In5N2As2Sb (R3m) (+2% uniaxial strain along [0001]) was studied in GGA-PBEsol, where its strain-induced change in total energy equals 2.926 meV atom⁻¹ and its σ (uniaxial, tension positive) equals 2.068 GPa.
IrAsTe (Pca2₁) (-1.5% uniaxial strain along [010]) was studied in HSE, where its a-axis length equals 6.182 Å, its unit-cell parameter b equals 6.081 Å, its c-axis length equals 6.183 Å, its density equals 11.28 g cm⁻³, its ⟨dNN⟩ equals 2.511 Å and its minimum first-shell distance around Te equals 2.589 Å. Experimentally, unstrained IrAsTe (pyrite-type derivative) has a density of 11.19 g/cm³ (298 K, X-ray density).
RuTa₂Hf₃N₆ (P3m1) was studied in TM (remark: doubtful: it includes the strain energy of another functional's geometry), where its ΔEf equals -1.12 eV per atom.
Within r²SCAN, Bi₂PtPdO₈ (P2/m) (-1% biaxial strain in the (100) plane) (remark: doubtful: the cells may differ in a second way, such as a distortion that only some of them made, so their differences needn't come from the stated change) is found to have a DOS within ~0.4 eV of EF of 0.319 states/eV per atom.
Ag₂CO₃ (P2₁/m) (-1% uniaxial strain along [001]) was studied in HSE, where its computed direct band gap equals 2.817 eV.
PdPtMn₆ (Fm3̄m) was studied in PBEsol+SOC, where its net magnetization equals 0.36 μB per atom.
Cr₄V₃ (R3̄) (at 2.5 GPa) was studied in r²SCAN, where its DOS within ~0.4 eV of EF equals 0.855 states/eV per atom.
Within r²SCAN, Ni₄Pd₄Fe (I4/mmm) is found to have a DOS within ~0.2 eV of EF of 0.806 states/eV per atom, a spin polarisation near the Fermi level of -67.91 % and a maximum atom-resolved spin moment of 3.388 Bohr magnetons.
SnFe₇ (I4/mmm) (-3% uniaxial strain along [001]) was studied in PBEsol+DMFT, where its largest long-lived d-shell local moment in the paramagnetic state equals 2.333 Bohr magnetons and its max. instantaneous d moment equals 2.600 Bohr magnetons.
Within r²SCAN, Y2ZnAl (P4/mmm) is found to have a bulk modulus K of 67 GPa.
Within GGA-PBEsol, Pb₅SSe₄ (C2/m) is found to have a computed direct band gap of 0.180 eV.
Within MACE-MPA-0 (machine-learned potential), Ca₂SrTe₃ (C2/c) is found to have a ΔEf of -1.70 eV per atom.
Within DFT-LDA, AgCaAsS₄ (I4̄) (I-4 order with 78% unlike pairs) (remark: doubtful: it includes the strain energy of another functional's geometry) is found to have a ΔEf of -0.60 eV per atom.
CuSr₅ (P4/mmm) was studied in GGA-PBEsol, where its DOS within ~0.2 eV of EF equals 0.967 states/eV per atom, its Hill shear modulus equals 9.03 GPa, its Young's modulus (Voigt–Reuss–Hill average) equals 22.87 GPa, its elastic stiffness coefficient c11 equals 39.83 GPa, its elastic stiffness coefficient c12 equals -0.70 GPa and its elastic stiffness coefficient c13 equals 10.51 GPa.
NiCe (Cmcm) (+1% uniaxial strain along [010], other dimensions held) was studied in r²SCAN, where its DOS within ~0.2 eV of EF equals 2.058 states/eV per atom and its mean Fermi velocity ⟨vF⟩ equals 1.595 10⁵ m/s.
Al₂CuAu₆ (C2/m) (+2.4% biaxial strain in the (001) plane) was studied in r²SCAN (remark: doubtful), where its c-axis length equals 7.557 Å and its strain component in the direction normal to (001) equals -2.901 %.